DFT results

GGA-PBEsol predicts that InGa4Sb3As2 in R3m has a lowest optical phonon frequency at Γ (imaginary shown as negative) of 28.36 1/cm.

HSEsol gives Cu3ScAl2O6 in C2/m a calculated band-gap energy of 3.52 eV.

PET-OMat-S (machine-learned potential) gives Al4P3As in P-4m2 (+1.6% [100] uniaxial strain, lateral dimensions fixed) an energy difference ΔE with respect to the unstrained lattice of 2.406 meV atom⁻¹ and a uniaxial stress (+ tensile, − compressive) of 2.236 GPa.

WC predicts that Ca2MgS3 in P-3m1 has a m_h* (harmonic average over directions) of 0.508 m0.

GGA-PBEsol predicts that PdPtIn2 in Fm-3m has a N(E) within ~0.2 eV of E_F of 0.353 states/eV per atom, a mean magnitude of the group velocity on the Fermi surface of 10.09 10⁵ m/s, an arithmetic mean of the Voigt and Reuss shear moduli of 29.13 GPa, an E_VRH of 82.07 GPa, an elastic tensor component C11 of 165.4 GPa and an elastic tensor component C12 of 142.5 GPa.

PBEsol+D3 predicts that LaAu2AgZn2 in P-3m1 has an E_f of -0.51 eV atom⁻¹.

revTPSS gives SrThF6 in R-3 a calculated E_g (direct) of 7.403 eV.

r²SCAN predicts that TiMn2Ga in Fm-3m (lattice parameters set to WMn2Ga values) (remark: doubtful) has an average distance from each atom to its closest neighbor of 2.640 Å and a mean Ti-site bond distance (CN = 8) of 2.640 Å.